Co3Mn in Pm-3m / PET-OMat-S (machine-learned potential) / mean atomic volume: 10.3 Å^3/atom
hcp Co, (10-10) facet, 10.8 Å thin film / PBE / mean NN distance: 2.449 Å / film thickness (nucleus to nucleus): 9.204 Å / closest atom–atom distance: 2.426 Å
SnSi2GeO8 in P-1 / PBEsol / static k value: 14.2
ε-InSe, neutral Se-site vacancy (site 1 of 2), selenium-rich, 32 atoms/cell / PBE+D4 (remark: doubtful: it includes the strain energy of another functional's geometry) / formation energy: 2.34 eV
In2GaAlAs4 in Cm, (010) facet, 4.2 Å thin film / PBEsol / surface energy σ: 0.52 J/m2
Cd4TeSe3 in P-43m / PET-OMAD-S (machine-learned potential) / highest Gamma-point phonon wavenumber of the calculated cell: 176.5 cm-1 / mixing enthalpy with respect to F-43m CdTe and F-43m CdSe: 10.82 meV atom⁻¹
Ag2TlInI4 in I422 / PET-OMAD-S (machine-learned potential) / transverse acoustic velocity vT in polycrystalline form: 1.063 km/s / Debye temperature ΘD from the average sound velocity: 112.4 K
Sb2S3, sheet / LDA / E_form: -0.27 eV/atom
WMo in Cmmm / PET-MAD-S 1.6 (machine-learned potential) / E_form: 0.00 eV/atom
δ-WN, +0.8% biaxial strain in the (0001) plane / PBEsol / cell length a: 2.866 Å / c-axis length: 2.867 Å; vs measured: unstrained WN (delta, hexagonal, P-6m2): a = 2.893, c = 2.826 Å
BiNbTe4 in Pmn2_1, (100) facet, 5.7 Å thin film / PBE / CBM depth below vacuum: 4.32 eV
InAlAsSb in Pmm2, neutral Sb-site vacancy, supercell of 32 atoms / PBE / average nearest-neighbor outward relaxation at the defect site: -0.146 Å / largest atomic shift in the host crystal: 0.645 Å
Sc3InAlN5 in R3m, substitutional O on the N site (site 5 of 5), dopant: O, 20% / PBEsol / cell length a: 3.120 Å / c-axis length: 40.20 Å / average bond length at the dopant site (6 nearest neighbors): 2.372 Å / lattice volume change on a per-atom basis: 3.593 %
Be6MnFeCo2Zn6 in I-42m / LDA / DOS near EF (about ±0.4 eV): 0.518 states/eV per atom / spin polarization near EF: -3.17 % / largest local spin magnetic moment μ_spin: 1.703 Bohr magnetons / mixing enthalpy with respect to P-4m2 Be3MnCoZn3 and P-4m2 Be3FeCoZn3: -0.817 meV atom⁻¹
ordered Sn0.5Ge0.5O2 in Pmn2_1, substitutional Si on the Sn site, 1 out of 4 / PBEsol / cell length a: 2.994 Å / lattice constant b: 9.111 Å / c-axis length: 4.498 Å / average bond length at the dopant site (6 nearest neighbors): 1.829 Å / lattice volume change on a per-atom basis: -5.231 %
MgCu2-type SrAl2 in Fd-3m, neutral Al self-interstitial, aluminum-rich, 24 atoms/cell / PBEsol (remark: doubtful) / formation energy: 2.06 eV